First-principles data

Calculations on BeGeAsP in I2₁2₁2₁ with DFT-r2SCAN yield a calculated band gap of 0.97 eV.
Calculations on NdH₂Br in R-3m with DFT-HSE06 (remark: 4f levels left out) yield a calculated band gap of 2.49 eV.
With r2SCAN+rVV10, we obtain for CaSeO₃ in P2₁/c an electron mass within layers of 2.5 m_e, an electron density of states mass of 2.8 m_e, an effective density of conduction states at 300 K of 1.1e+20 per cm³, a distance to the next conduction band of 0.33 eV, a hole mass of 2.1 m_e and a hole mass within layers of 2.8 m_e.
Calculations on Ba₃In₂GeSi in Imm2 with DFT-r2SCAN yield a states at the Fermi level per eV per atom of its element (Ba 5d) of 0.51, a states at the Fermi level per eV per atom of its element (In 5s) of 0.037, a states at the Fermi level per eV per atom of its element (In 5p) of 0.27, a states at the Fermi level per eV per atom of its element (Ge 4s) of 0.006, a states at the Fermi level per eV per atom of its element (Ge 4p) of 0.19 and a states at the Fermi level per eV per atom of its element (Si 3p) of 0.19.
Calculations on ZrNbB₂ in Amm2 with DFT-r2SCAN yield a reflectance (450 nm) of 43 %, a reflectance (550 nm) of 46 %, a reflectance (633 nm) of 50 % and a reflectance (650 nm) of 51 %.
Calculations on Rh₄CuZn₅ in P4/mmm with DFT-r2SCAN yield a mean Bader charge (Rh) of -0.50 e, a mean Bader charge (Cu) of -0.08 e and a mean Bader charge (Zn) of 0.41 e.
With DFT-r2SCAN, we obtain for Sc₅Ru₄Ge in P4/mmm a mean Bader basin volume (Sc) of 10.2 Å³, a mean Bader basin volume (Ru) of 23.1 Å³ and a mean Bader basin volume (Ge) of 23.4 Å³.
With DFT-HSE06, we obtain for LuScN₂ in R-3m a calculated band gap of 0.83 eV.
Calculations on K4NaU3O12 in Im-3m with DFT-HSE06 yield a calculated gap of one spin of 4.23 eV.
Calculations on LaPd in Pnma with DFT-r2SCAN yield a plasma frequency of 3.12 eV, a rms Fermi velocity of 3.80 ×10⁵ m/s, a resistivity times mean free path of 20.3 ×10⁻¹⁶ Ω m², a lowest plasma frequency of 2.71 eV, a highest plasma frequency of 3.76 eV and a resistivity times mean free path along best axis of 14.3 ×10⁻¹⁶ Ω m².
With r2SCAN+rVV10, we obtain for C₁₂H₁₂NaO₁₂Sm in C222₁ a mean Bader basin volume (Na) of 8.8 Å³, a mean Bader basin volume (Sm) of 14.6 Å³, a mean Bader basin volume (H) of 4.0 Å³, a mean Bader basin volume (C) of 8.4 Å³ and a mean Bader basin volume (O) of 16.8 Å³.
With DFT-r2SCAN, we obtain for LaZnAsN in P6₃mc a unscreened plasma energy of free electrons of 2.88 eV, a least unscreened plasma energy over polarisations of 2.29 eV, a lowest plasmon of 13.85 eV, a sunlight absorbed by an opaque piece of 61 %, a daylight through a 10 nm film of 77 % and a width of hyperbolic range of 0.22 eV.